r2SCAN run on polar Pca2₁ phase of Hf0.5Zr0.5O2 with 6.25 cat.% Er and compensating vacancies on 1.56% of O sites, uniform switching with polar-spacer interchange, (111) film, ε_biax = 0%, one quasirandom Hf15Zr15Er2O63 cell (remark: not checked against measurements) finished: energy barrier to polarisation reversal, ΔE_b = 47.8 meV per formula unit, energy of the switched state referenced to the as-built state, dopants staying on the same sites = 14.9 meV per formula unit, spontaneous polarisation along c, taken as half the switched charge = 47.0 μC/cm2
HSE06 on r²SCAN+rVV10 geometries run on calcium- and hafnium-codoped wurtzite GaN, with 8.33% and 8.33% of cation sites occupied, respectively, (0001) layer, 0% biaxial strain, one quasi-random Ga40Ca4Hf4N48 structure, lowest polarization-inversion path found with no constraint on the path, 48 formula units (remark: not checked against measurements) finished: energy barrier to polarisation reversal, ΔE_b = 87.4 meV per formula unit